First-principles data

the first intermediate in the aqueous cleavage of the Ga-O bond of Ga(OH)2(H2O)-OIn(OH)2(H2O) (a cluster model of an oxide of In, Ga, Zn or Sn, such as IGZO or ITO) by HF2⁻, 3 further explicit waters, etchant at 1 mol/L, a path on which the metal first binds the new group; at this point: with the bond whole and a new group other than water on the metal | B3LYP-D4/C-PCM | angle between the newly formed bond and the leaving-group bond 89 deg